Calculated properties

Bi2YInO6 (Pc), (001)-plane biaxial strain: +1.2% / r2SCAN / longest In bond length in the first coordination shell: 2.243 angstrom / strain along the (001) plane normal: -1.424 %
LaIn2BiSe4 (P2/m), +2.4% biaxial strain in the (010) plane / r2SCAN / longest In bond length in the first coordination shell: 3.413 angstrom / strain along the (010) plane normal: -1.548 %
Ti8FeCo3In4 (P1), under 8 GPa / r2SCAN / longest In bond length in the first coordination shell: 3.067 angstrom / relative change in volume ΔV/V0: -5.987 %
InSbF6 (C2/m), +3% axial strain in the [100] direction / HSE06 / longest In bond length in the first coordination shell: 2.092 angstrom / average lateral strain: -0.160 %
EuZnIn (Imm2), (001)-plane biaxial strain: +0.8% / PBEsol / longest In bond length in the first coordination shell: 3.419 angstrom / strain along the (001) plane normal: -0.662 %
ordered Ba0.5Sr0.5Ga3Al0.5In0.5 (Imm2), (010)-plane biaxial strain: +1% / r2SCAN / longest In bond length in the first coordination shell: 2.803 angstrom / strain along the (010) plane normal: -0.837 %
InSb (Cmcm), (100)-plane biaxial strain: -1% / r2SCAN / longest In bond length in the first coordination shell: 3.891 angstrom / strain along the (100) plane normal: 0.394 %
In2AlAsSb2 (F222), +3% axial strain in the [001] direction / r2SCAN / longest In bond length in the first coordination shell: 3.195 angstrom / average lateral strain: -0.664 %
Au3In (Pmmn), (001)-plane biaxial strain: +1.5% / r2SCAN / longest In bond length in the first coordination shell: 3.058 angstrom / strain along the (001) plane normal: -2.236 %
In4AlN5 (Cm), -1% biaxial strain in the (001) plane / r2SCAN / longest In bond length in the first coordination shell: 2.188 angstrom / strain along the (001) plane normal: 1.049 %
orthorhombic InVO4, (001)-plane biaxial strain: +3% / HSE06 / longest In bond length in the first coordination shell: 2.196 angstrom / strain along the (001) plane normal: -2.240 %
In2ZnN (Cmcm), +1.5% uniaxial strain along [100] / r2SCAN / longest In bond length in the first coordination shell: 2.710 angstrom / average lateral strain: -0.332 %
Ni5In2 (Cccm) / r2SCAN / longest In bond length in the first coordination shell: 2.748 angstrom
In2Au4BiSb (Amm2) / r2SCAN / longest In bond length in the first coordination shell: 3.226 angstrom
Hf3InO (Cmcm), (001)-plane biaxial strain: +3% / r2SCAN / longest In bond length in the first coordination shell: 3.361 angstrom / strain along the (001) plane normal: -3.202 %
ordered In0.6Al0.2Ga0.2P0.2As0.8 (C2), (100)-plane biaxial strain: -1.5% / HSE06 / longest In bond length in the first coordination shell: 2.602 angstrom / strain along the (100) plane normal: 1.457 %
Cs2InSb (P21/m), +0.5% axial strain in the [010] direction / HSE06 / longest In bond length in the first coordination shell: 2.936 angstrom / average lateral strain: -0.114 %
ordered Al0.5In0.5Bi2Se4 (P2/m), +1% axial strain in the [100] direction / r2SCAN / longest In bond length in the first coordination shell: 2.828 angstrom / average lateral strain: -0.398 %
InGa3AlSb5 (Cm), +3% uniaxial strain along [1-100] / r2SCAN / longest In bond length in the first coordination shell: 2.827 angstrom / average lateral strain: -0.654 %
Ta3Ir2PdGaAlIn (Pm), -0.75% axial strain in the [001] direction / r2SCAN / longest In bond length in the first coordination shell: 3.016 angstrom / average lateral strain: 0.254 %
In7N3Sb2As2 (P1), under 2 GPa / r2SCAN (remark: doubtful: a label or description may not fit the structure that was computed) / longest In bond length in the first coordination shell: 2.750 angstrom
In4Ga2AlAs7 (C2), -0.8% biaxial strain in the (001) plane / HSE06 / longest In bond length in the first coordination shell: 2.628 angstrom / strain along the (001) plane normal: 0.695 %
In3B2SbAs4 (Imm2), -2.4% uniaxial strain along [100] / r2SCAN / longest In bond length in the first coordination shell: 2.793 angstrom / average lateral strain: 0.725 %
Pt10CdIn (Cmmm), -0.8% biaxial strain in the (001) plane / r2SCAN / longest In bond length in the first coordination shell: 2.846 angstrom / strain along the (001) plane normal: 1.135 %